DFT results

a free-standing (010) film of 6 cation layers cut from polar orthorhombic (Pca21) HfO2, polar axis c, with 1 NH3 taken up on each face per 26 Å² cell by one-shot HSE06 on r²SCAN+rVV10 orbitals and geometries (remark: not checked against measurements; sensitive to the arrangement of H; the k-mesh can miss a band edge) -> electron affinity from the bulk CBM, averaged over both surfaces 0.20 eV
Pca2_1 Hf0.5Zr0.5O2 (101) slab in vacuum (12 cation layers), polar axis c, Hf and Zr in alternate planes, 1×2 cell, with 1 × (O²⁻ added on the positive face and O²⁻ taken off on the negative face) per 74 Å² cell by r²SCAN+rVV10 (remark: not checked against measurements; the k-mesh can miss a band edge) -> electron affinity of the positive polar surface 2.78 eV
Pca2_1 ZrO2 (001) slab in vacuum (6 cation layers), polar axis c, at +1.5% biaxial strain, bare, faces named by its polarization as cut by HSE06 on r²SCAN+rVV10 geometries (remark: not checked against measurements; the film left that phase as it relaxed, and what it became depends on the search; the k-mesh can miss a band edge) -> electron affinity of the positive polar surface 2.92 eV, electron affinity of the negative polar surface 2.92 eV